Simulation summary

1. ordered TiSe₀.₅Te₁.₅ (P2₁/m): optB88-vdW electronic density of states near the Fermi level (within about 0.4 eV) 0.517 states/eV per atom
2. ordered Ga₀.₅Al₀.₅N (R3̄m): PET-OMAD-S (machine-learned potential) incompressibility 253 GPa
3. TaVC₂ (P4/mmm), at the lattice parameters of TaNbC₂: PET-OMat-S (machine-learned potential) G_VRH 142.2 GPa, Young's modulus (Voigt–Reuss–Hill average) 345.4 GPa, C11 402.9 GPa, C12 106.1 GPa, C13 104.3 GPa, C33 381.9 GPa
4. WSn₂S₆ (P3̄m1): LDA volume per atom 20 Å³ per atom